DFT results

Formula & System & Method & Remark & O 1s core ionization energy (relative to the vacuum level of the surface with no adsorbate, calibrated using one experimental peak) [eV] & XPS chemical shift of O 1s from the substrate component [eV] & Initial-state component of the O 1s binding energy shift with respect to the substrate line [eV] & Final-state contribution to the O 1s core-level shift relative to the substrate peak [eV] \\
\hline
(101)-oriented α-cristobalite SiO$_2$ with a single-silanol surface concentration of 4.9 × 10¹⁴ cm⁻² & surface O atom (bonded to H and Si, and to Hf of the adsorbate; donating an H bond to O; level with the adsorbate-free surface's top heavy atom) beside the adsorbed product of the step O-HfBr3* + H2S → O-HfBr2(SH)* + HBr (earlier: HfBr4 binds at O-H and loses Br as HBr), coverage 0.61 per nm² & r2SCAN ΔSCF on r2SCAN+rVV10 geometries & its lab check passed, but had no case like this; the product may have lower forms & 539.43 & 1.46 & 1.41 & 0.05 \\